Computed values

According to r²SCAN+rVV10, t-phase HfO2 (P42/nmc) with 12.5% Sc (cation-site basis) and 3.12% compensating O vacancies (O-site basis) (clamped to the polar phase's (001) plane at +2% biaxial strain, in its own lowest orientation, one quasi-random Hf28Sc4O62 cell) (remark: the tetragonal cell is distorted, and is tetragonal only on average) has an effective coordination of Sc atoms of 5.5, an average length of bonds to Sc of 2.124 Å, an effective coordination of Hf atoms of 6.2, an average length of bonds to Hf of 2.120 Å, an effective coordination of O atoms of 3.2 and an average length of bonds to O of 2.124 Å.